Within DFT-r2SCAN, Na in Im-3m is found to have a VRH Poisson's ratio of 0.341. In the lab, it shows a Poisson's ratio of 0.34 (bcc, 298 K).
cubic Zr₄CuSe₄S₄ in F-43m was studied in DFT-PBEsol, where its VRH Poisson's ratio equals 0.303, its longitudinal sound speed in the polycrystalline material equals 4.616 km s⁻¹, its v_t (polycrystal) equals 2.455 km s⁻¹ and its θ_D^el equals 293.3 K.
cubic Sr₃GaO in Pm-3m was studied in DFT-r2SCAN, where its VRH Poisson's ratio equals 0.278, its longitudinal sound speed in the polycrystalline material equals 4.149 km s⁻¹, its v_t (polycrystal) equals 2.301 km s⁻¹ and its θ_D^el equals 255.0 K.
orthorhombic CrPdAgAu in Pmmm was studied in DFT-r2SCAN, where its VRH Poisson's ratio equals 0.341, its longitudinal sound speed in the polycrystalline material equals 4.056 km s⁻¹, its v_t (polycrystal) equals 1.991 km s⁻¹ and its θ_D^el equals 263.2 K.
cubic Cr₃Pd in Pm-3n was studied in DFT-PBEsol, where its VRH Poisson's ratio equals 0.375, its longitudinal sound speed in the polycrystalline material equals 6.293 km s⁻¹, its v_t (polycrystal) equals 2.816 km s⁻¹ and its θ_D^el equals 411.6 K.
Within DFT-r2SCAN, cubic LaMnAl₃ in Pm-3m is found to have a VRH Poisson's ratio of 0.225, a longitudinal sound speed in the polycrystalline material of 6.074 km s⁻¹, a v_t (polycrystal) of 3.618 km s⁻¹ and a θ_D^el of 442.7 K.
cubic Ga₄PBi₃ in P-43m was studied in DFT-r2SCAN, where its VRH Poisson's ratio equals 0.261, its longitudinal sound speed in the polycrystalline material equals 3.597 km s⁻¹, its v_t (polycrystal) equals 2.045 km s⁻¹ and its θ_D^el equals 221.2 K.
cubic Sc₅CuSe₈ in F-43m was studied in PET-MAD-S 1.6 (machine-learned potential), where its VRH Poisson's ratio equals 0.345, its longitudinal sound speed in the polycrystalline material equals 4.543 km s⁻¹, its v_t (polycrystal) equals 2.211 km s⁻¹ and its θ_D^el equals 254.9 K.